DFT results

α-cristobalite SiO2(101) with 4.9 single silanols per nm², surface O atom (bonded to H and Si, and to Ga of the adsorbate; donating an H bond to O; 0.1 Å below the adsorbate-free surface's top heavy atom) beside the adsorbed product of the step O-GaEt2* → O-GaHEt* + CH2=CH2 (earlier: GaEt3 binds at O-H and loses Et as C2H6), coverage 0.61 per nm² by HSE06 ΔSCF on r²SCAN+rVV10 geometries (remark: its lab check passed, but had no case like this; the product may have lower forms) => O 1s core-level binding energy (CLBE, from the surface's pre-adsorption vacuum level, aligned to one measured peak) 539.34 eV, O 1s core-level shift with respect to the substrate line 1.39 eV
hydroxylated (-111) surface of monoclinic HfO2 with 2.3 terminal and 2.3 bridging OH groups per nm², surface O atom (bonded to 3 Hf, and to Sn of the adsorbate; 1.3 Å below the adsorbate-free surface's top heavy atom) beside the adsorbed product of the step O-Sn(NMe2)3* + H2O → O-Sn(NMe2)2(OH)* + HNMe2 (earlier: Sn(NMe2)4 binds at O-H and loses NMe2 as HNMe2), surface coverage 0.76 nm⁻² by HSE06 ΔSCF on r²SCAN+rVV10 geometries (remark: its lab check passed, but had no case like this; the product may have lower forms) => O 1s core-level binding energy (CLBE, from the surface's pre-adsorption vacuum level, aligned to one measured peak) 535.14 eV, O 1s core-level shift with respect to the substrate line -0.05 eV
TiN(111) with a complete NH monolayer at the would-be N positions, O atom (in HO2; bonded to O, and to Ti of the surface) of reacted O3 (split into HO2 (with H from the slab, on Ti) and O (on Ti)), surface coverage 1.08 nm⁻² by PBEsol ΔSCF on r²SCAN+rVV10 geometries (remark: its lab check passed, but had no case like this; an idealized termination; other products may be lower) => O 1s binding energy (referenced to the Fermi level, calibrated to one measured line) 530.99 eV
clean m-ZrO2(001), O atom (in C5H7O2; bonded to C, and to 2 Zr of the surface) of reacted acetylacetone (enol) (split into C5H7O2 (on Zr) and H (on O)), surface coverage 0.93 nm⁻² by HSE06 ΔSCF on r²SCAN+rVV10 geometries (remark: its lab check passed, but had no case like this; the surface is metastable, as it has a lower form; other products may be lower) => O 1s core-level binding energy (CLBE, from the surface's pre-adsorption vacuum level, aligned to one measured peak) 537.94 eV, O 1s core-level shift with respect to the substrate line 2.26 eV
bare (111)-oriented platinum surface, O atom (bonded to H and C) of intact adsorbed acetic acid, surface coverage 0.94 nm⁻² by RPBE ΔSCF on r²SCAN+rVV10 geometries => O 1s binding energy (referenced to the Fermi level, calibrated to one measured line) 532.95 eV
bare hexagonal La2O3(0001) surface, surface O atom (bonded to 3 La, and to Si of the adsorbate; 0.4 Å above the adsorbate-free surface's top heavy atom) beside reacted SiMe3Cl (split into C3H9Si (on O) and Cl (on La)), surface coverage 0.83 nm⁻² by PBEsol ΔSCF on r²SCAN+rVV10 geometries (remark: its lab check passed, but had no case like this; other products may be lower; a little less sure, as it converged slowly) => O 1s core-level binding energy (CLBE, from the surface's pre-adsorption vacuum level, aligned to one measured peak) 535.31 eV
hydroxylated α-Al2O3(0001) surface with 15.3 bridging OH groups per nm², O atom (in a molecule with no bond to the surface; bonded to C and Si; accepting an H bond from O; one of 3 alike) of intact adsorbed SiPh(OMe)3, surface coverage 0.73 nm⁻² by HSE06 ΔSCF on r²SCAN+rVV10 geometries (remark: its lab check passed, but had no case like this) => O 1s core-level binding energy (CLBE, from the surface's pre-adsorption vacuum level, aligned to one measured peak) 537.44 eV, O 1s core-level shift with respect to the substrate line 3.28 eV
clean In0.5Ga0.5As(110) surface, O atom (bonded to H and C, and to Ga of the surface) of intact adsorbed iPrOH, surface coverage 0.69 nm⁻² by r²SCAN ΔSCF on r²SCAN+rVV10 geometries (remark: its lab check passed, but had no case like this; the alloy is an ordered stand-in) => O 1s core-level binding energy (CLBE, from the surface's pre-adsorption vacuum level, aligned to one measured peak) 538.07 eV
bare (110)-oriented tungsten surface, O atom (bonded to O, and to W of the surface) of intact adsorbed O2, surface coverage 0.88 nm⁻² by r²SCAN ΔSCF on r²SCAN+rVV10 geometries (remark: its lab check passed, but had no case like this; at best metastable, as a reacted form is lower) => O 1s binding energy (referenced to the Fermi level, calibrated to one measured line) 532.43 eV
pristine (110) facet of rutile-type TiO2, surface O atom (bonded to Mo of the adsorbate; 2.1 Å above the adsorbate-free surface's top heavy atom) beside reacted MoF6 (split into F4MoO (with O from the slab, on O and Ti) and 2 × F (on Ti)), surface coverage 0.87 nm⁻² by HSE06 ΔSCF on r²SCAN+rVV10 geometries (remark: its lab check passed, but had no case like this; other products may be lower) => O 1s core-level binding energy (CLBE, from the surface's pre-adsorption vacuum level, aligned to one measured peak) 536.65 eV, O 1s core-level shift with respect to the substrate line 0.51 eV